## corundum (Al2O3), silicon-on-aluminum substitution complexed with an oxygen monovacancy, charge -2, spin 1/2, about C1 symmetry, nucleus: Al with 5 O at 1.79 to 2.16 Å, 2.33 Å from the atom with the most spin
DFT-HSE06 results
remark: the isotropic part lacks core polarization
smallest-magnitude principal component of A(²⁷Al): 103 MHz
²⁷Al principal hyperfine constant Aii (middle in magnitude): 104 MHz
largest-magnitude principal value of the ²⁷Al hyperfine tensor: 122 MHz